DFT results

r2SCAN meta-GGA gives an O atom (bonded to 1 Ga and 2 Zn; 3.11 Å from the defect) at interstitial H (charge -1; as H on metal; nearest metals Ga at 1.8 Å, Zn at 1.8 Å, Zn at 2.8 Å, In at 2.9 Å and Ga at 3.1 Å) in amorphous In-Ga-Zn oxide (In:Ga:Zn = 1:3:2) (remark: such values missed their lab check; a learned potential made the glass; usually not the lowest form at this charge) an oxygen-17 quadrupolar coupling C_Q of 5.29 MHz and a quadrupole asymmetry parameter η of 0.12. BEEF-vdW on rev-vdW-DF2 geometries predicts that an ordered monolayer of the phosphonic acid C8H19O3P (R-PO(OH)2 → RPO3H* + ½ H2, R = octyl) on bare θ-TaN(0001), ending in Ta (3.36 molecules per nm², 1 per cell) (remark: this kind of calculation missed its lab check; such changes were mostly too negative; a packing that reacted further is lower, so the layer may not last) has a ΔWF upon coating of -2.93 eV.